DFT results

HSE06 gives the Ti-Si pair (Ti(Si)–Si(N)) in beta-Si₃N₄ in P6₃/m (charge +3, spin 1, on the N site with 3 Si at a mean 1.74 Å, about Cs symmetry, nucleus: Si with 4 N at 1.70 to 1.76 Å, 2.8 Å from the atom with the most spin) (remark: the isotropic part lacks core polarization) an eigenvalue of A(²⁹Si) closest to zero of -0.81 MHz, a ²⁹Si hyperfine parameter A_2 (principal values ordered by magnitude) of -0.84 MHz and a largest-magnitude principal value of the ²⁹Si hyperfine tensor of -2.49 MHz.
HSE06 gives a Te-vacancy complex (V(Si)–Te(Si)) in diamond cubic Si (charge 0, spin 1, about C3v symmetry, nucleus: Si with 4 Si at 2.36 Å, 3.95 Å from the atom with the most spin, mean of 3 alike) (remark: the ground state is unsure; the isotropic part lacks core polarization) an eigenvalue of A(²⁹Si) closest to zero of -6.85 MHz, a ²⁹Si hyperfine parameter A_2 (principal values ordered by magnitude) of -7.02 MHz and a largest-magnitude principal value of the ²⁹Si hyperfine tensor of -11.4 MHz.
HSE06 gives the C-Al pair (C(Si)–Al(Si)) in 4H-SiC (4H polytype, charge 0, spin 1/2, on the quasi-cubic site of Si and the quasi-cubic site of Si, about C1 symmetry, nucleus: Si with 4 C at 1.86 to 1.94 Å, 1.94 Å from the atom with the most spin) (remark: the isotropic part lacks core polarization) an eigenvalue of A(²⁹Si) closest to zero of 22.4 MHz, a ²⁹Si hyperfine parameter A_2 (principal values ordered by magnitude) of 23.5 MHz and a largest-magnitude principal value of the ²⁹Si hyperfine tensor of 24.1 MHz.